Calculated properties

Calculations on the point defect Wᵢ in MgAl₂O₄ spinel (Fd3̄m, #227) with DD-RSH-CAM (remark: a lower state may be missing; spin-orbit coupling matters here, and is left out; less sure for a partly filled d or f shell; the host's gap may be too wide; this method missed its lab check) yield a transition level above valence band (-2/-3) of 8.57 eV and a transition level below conduction band (-2/-3) of 0.66 eV. With HSE06, we obtain for the point defect Co_Al in wurtzite AlN (net spin 5 μB at charge +1 and 4 μB at charge 0) a transition level above valence band (+1/0) of 0.56 eV and a transition level below conduction band (+1/0) of 5.03 eV. With HISS, we obtain for the V_Ga-Zr_Ga complex in β-Ga₂O₃ (C2/m, #12) (on the Ga site with 4 O neighbours at a mean 1.84 Å and the Ga site with 4 O neighbours at a mean 1.84 Å, net spin 2 μB at charge +2 and 1 μB at charge +1) (remark: the same atoms are lower as another defect; one charge is never the lowest (negative U); the pair isn't bound at some charges; this method missed its lab check) a transition level above valence band (+2/+1) of 1.80 eV and a transition level below conduction band (+2/+1) of 3.59 eV. With HSE06, we obtain for Y on C's site in C (Fd-3m) (net spin 0 μB at charge +1 and 1 μB at charge 0) (remark: the spin is unsure; may be a broken-symmetry spin state) a transition level above valence band (+1/0) of 1.17 eV and a transition level below conduction band (+1/0) of 4.13 eV. With HSE06, we obtain for Ca on Al's site in AlSb (F-43m) (remark: spin-orbit coupling matters here, and is left out; not checked against measurements) a transition level above valence band (0/-1) of 0.13 eV and a transition level below conduction band (0/-1) of 1.62 eV. With HSEsol, we obtain for the Zn_Al-Zn_Al complex in sapphire (Al₂O₃) (in its lowest form at each charge) (remark: its two charges lie on unlike sites or axes; not checked against measurements) a transition level above valence band (0/-1) of 0.99 eV, a pressure coefficient of the transition level's height above the valence band (0/-1) of 2 meV/GPa and a pressure coefficient of the transition level's depth below the conduction band (0/-1) of 48 meV/GPa. With DD-RSH-CAM, we obtain for the point defect Crᵢ in ordered Hf₀.₅Zr₀.₅O₂ (P2₁, #4) (an ordered alloy) (remark: a lower state may be missing; less sure for a partly filled d or f shell; an unsure finite-size correction; this method missed its lab check) a transition level above valence band (+5/+4) of 0.36 eV and a transition level below conduction band (+5/+4) of 6.37 eV. Calculations on the point defect Tiᵢ in BiSbTe₃ (P2/m, #10) (an ordered alloy) with HSE06 (remark: an unsure finite-size correction; a lower state may be missing; spin-orbit coupling matters here, and is left out; less sure for a partly filled d or f shell; a charge may not be stable; this method missed its lab check) yield a transition level above valence band (+3/+2) of 0.24 eV and a transition level below conduction band (+3/+2) of 0.39 eV. With DD-RSH-CAM, we obtain for interstitial Ta in ZrSiO4 (I41/amd) (remark: a lower state may be missing; spin-orbit coupling matters here, and is left out; less sure for a partly filled d or f shell; this method missed its lab check) a transition level above valence band (+3/+2) of 4.72 eV, a transition level below conduction band (+3/+2) of 3.28 eV, a transition level above valence band (+2/+1) of 5.67 eV, a transition level below conduction band (+2/+1) of 2.33 eV, a transition level above valence band (+1/0) of 6.21 eV and a transition level below conduction band (+1/0) of 1.79 eV. With G0W0 from r2SCAN + r2SCAN relaxation energies, we obtain for the point defect Sn_P in ordered Ga₀.₇₅Al₀.₂₅P (P4̄3m, #215) (an ordered alloy) (remark: not converged with the cell's size; not checked against measurements) a transition level above valence band (0/-1) of 0.82 eV. Calculations on the V_Ga-Hf_In complex in InGaZnO₄ (P2/m, #10) (with its cations ordered, on the In site with 6 O neighbours at a mean 2.19 Å, net spin 1 μB at charge +1 and 2 μB at charge 0, in a metastable form at charge +1) with HISS (remark: may be a broken-symmetry spin state; one charge is never the lowest (negative U); this method missed its lab check) yield a transition level above valence band (+1/0) of 0.92 eV and a transition level below conduction band (+1/0) of 3.12 eV. Calculations on Ni_ad on the S-terminated surface of free-standing monolayer MoSSe (Janus 2H) with r2SCAN+rVV10+SOC (remark: such values missed their lab check) yield a transition level above valence band (+1/0) of 0.05 eV, a transition level below conduction band (+1/0) of 1.54 eV and a transition level relative to the vacuum level (+1/0) of -5.76 eV. With HSE06, we obtain for Cd on Sc's site in ScAl7N8 (Cm) (an ordered alloy) (remark: the host's gap may be too narrow; not checked against measurements) a transition level above valence band (0/-1) of 1.17 eV and a transition level below conduction band (0/-1) of 4.18 eV. With r2SCAN, we obtain for the In_Si-Au_Si complex in c-Si (in its lowest form at each charge) (remark: the spin is unsure) a transition level above valence band (+1/0) of 0.11 eV, a pressure coefficient of the transition level's height above the valence band (+1/0) of 1 meV/GPa and a pressure coefficient of the transition level's depth below the conduction band (+1/0) of -19 meV/GPa. With HSE06, we obtain for the point defect Nᵢ in bixbyite In₂O₃ (net spin 1 μB at charge +2 and 2 μB at charge +1) a transition level above valence band (+2/+1) of 2.11 eV and a transition level below conduction band (+2/+1) of 0.50 eV. With DD-r2SCAN, we obtain for a substitutional vanadium impurity at the Si site in sinoite (Si₂N₂O) (in its lowest form at each charge) (remark: not checked against measurements) a transition level above valence band (+1/0) of 2.15 eV, a pressure coefficient of the transition level's height above the valence band (+1/0) of 27 meV/GPa and a pressure coefficient of the transition level's depth below the conduction band (+1/0) of 36 meV/GPa. With HISS, we obtain for Re on Mo's site in 2H-MoS2 (P63/mmc) (net spin 0 μB at charge +1 and 1 μB at charge 0) (remark: probably too deep; this method missed its lab check) a transition level above valence band (+1/0) of 0.90 eV and a transition level below conduction band (+1/0) of 0.43 eV. Calculations on an extra Ti atom in amorphous Si4O5N2 (mean over cells' lowest sites) with r2SCAN+rVV10 on r2SCAN geometries (remark: not checked against measurements; a learned potential made the glass; charge or spin leaves the guest in some cells) yield a transition level above valence band (+3/+2) of 0.17 eV and a transition level above valence band (+2/+1) of 1.45 eV. Calculations on the point defect V_Ge in quartz-type GeO₂ (net spin 0 μB at charge -2 and 1 μB at charge -3, in a metastable form at charge -2) with HSE06 (remark: one charge is never the lowest (negative U); an unsure charge correction) yield a transition level above valence band (-2/-3) of 4.89 eV and a transition level below conduction band (-2/-3) of 0.69 eV. With HSE06 on r2SCAN geometries, we obtain for iridium interstitial in amorphous Al₂SiO₅ (mean over cells' lowest sites) (remark: not checked against measurements; a learned potential made the glass) a transition level above valence band (+3/+2) of 1.56 eV, a transition level above valence band (+2/+1) of 1.97 eV, a transition level above valence band (+1/0) of 3.12 eV and a transition level above valence band (0/-1) of 3.80 eV. Calculations on the point defect Sc_Ge in ordered GeSe₀.₂₅S₀.₇₅ (P1̄, #2) (an ordered alloy, on the 2i site with 3 S neighbours at a mean 2.44 Å) with DD-RSH-CAM (remark: a less sure level; less sure for a partly filled d or f shell; this method missed its lab check) yield a transition level above valence band (+1/0) of 1.25 eV and a transition level below conduction band (+1/0) of 0.32 eV. With HSE06, we obtain for the point defect Mn_Mg in MgO (Fm3̄m, #225) (net spin 3 μB at charge +2 and 4 μB at charge +1) a transition level above valence band (+2/+1) of 1.64 eV and a transition level below conduction band (+2/+1) of 4.90 eV. Calculations on the V_Ga-Zn_Ga complex in wurtzite GaN (net spin 3 μB at charge -1 and 2 μB at charge -2) with r2SCAN (remark: the spin is unsure; the pair isn't bound at some charges; this method missed its lab check) yield a transition level above valence band (-1/-2) of 1.23 eV and a transition level below conduction band (-1/-2) of 1.13 eV. Calculations on the point defect Ta_Cd in zinc-blende CdTe (F4̄3m, #216) with DD-RSH-CAM (remark: spin-orbit coupling matters here, and is left out; less sure for a partly filled d or f shell; a charge may not be stable) yield a transition level above valence band (+3/+2) of 0.21 eV and a transition level below conduction band (+3/+2) of 1.76 eV.